Computed values

crystal; system; theory; remark; zero-field P_z of the mid-film structure (cubic fluorite reference) [μC cm⁻²]; mid-film electric displacement [μC cm⁻²]; out-of-plane strain at the film center relative to bulk with the same in-plane lattice parameters [%]; mean cation–anion relative polar displacement along the plane normal in the bulk [Å]
shorted FeCAP made of (001)-oriented Pca21 ZrO2 and W(110) electrodes; 8 cation planes thick, bcc W strained to fit the film, abrupt single-domain model, polarization counted from cubic fluorite, with 1/2 O removed for each outermost cation at its top interface, polarized toward the top interface; r2SCAN+rVV10; not checked against measurements; 51.5; 51.0; -0.1; 0.29
shorted capacitor of polar (Pca21) ZrO2 (001) on Ti-ended TiN(111) and under Mo(110); 8 cation planes thick, rock-salt TiN and bcc Mo strained to fit the film, abrupt single-domain model, polarization counted from cubic fluorite, polarized toward the top interface; r2SCAN+rVV10; not checked against measurements; 59.5; 61.2; -0.2; 0.29